DFT results

compound	method	minimum Cu distance at the step's foot [Å]	Bader charge at the step's foot [e]	Hirshfeld spin moment, absolute value, at the step's foot [Bohr magnetons]
single Au adatom at a close-packed step on vicinal Cu(100)	r²SCAN+rVV10	2.55	-0.41	0.00